DFT results

Er4YAl15 (R-3m) was studied in r²SCAN, where its a-axis plasma energy equals 3.9 eV and its plasma frequency ωp along c equals 4.3 eV.